Within r²SCAN, PrAlSi2 (praseodymium aluminum silicide) (P-3m1, trigonal) is found to have a mean interband ε2 from 800 to 2500 nm of 21.